DFT results

1. ScGa₃O₆ (P-3m1), on the lattice of ScIn3O6: DFT-PBE mean nearest-neighbour distance 2.124 Å, first-shell ⟨d⟩ at the Ga site 2.153 Å
2. TaWTe₄, sheet: DFT-PBE mean nearest-neighbour distance 2.760 Å, vertical distance between the top and bottom atoms 3.809 Å, a-axis lattice constant 3.620 Å, lattice parameter b 6.271 Å, average Te-site bond length (3 nearest neighbors) 2.783 Å
3. SnWS2Se2, sheet: DFT-PBEsol mean nearest-neighbour distance 2.468 Å, vertical distance between the top and bottom atoms 3.102 Å, a-axis lattice constant 3.500 Å, lattice parameter b 6.625 Å, average W-site bond length (6 nearest neighbors) 2.491 Å
4. CsInSe₃ (P2₁/c), on the lattice of CsInTe3: DFT-PBEsol mean nearest-neighbour distance 2.725 Å, average Se-site bond length (2 nearest neighbors) 2.540 Å
5. Mo3C2 (Pnma), on the lattice of Cr3C2: DFT-PBE mean nearest-neighbour distance 2.037 Å, first-shell ⟨d⟩ at the Mo site 2.051 Å
6. In₂GaP₃ (Imm2), +3.38% shear strain between [010] and [100]: DFT-PBEsol mean nearest-neighbour distance 2.419 Å, shortest bond length from In to its first coordination sphere 2.525 Å, largest In–ligand distance in the first coordination shell 2.542 Å
7. Ga₈PAs₇ (Cm), +3.6% shear strain between [001] and [010]: DFT-PBE mean nearest-neighbour distance 2.451 Å, shortest bond length from As to its first coordination sphere 2.463 Å, largest As–ligand distance in the first coordination shell 2.506 Å
8. CoBr₂, sheet: DFT-r2SCAN mean nearest-neighbour distance 2.589 Å, vertical distance between the top and bottom atoms 2.849 Å, a-axis lattice constant 3.745 Å, average Co-site bond length (6 nearest neighbors) 2.589 Å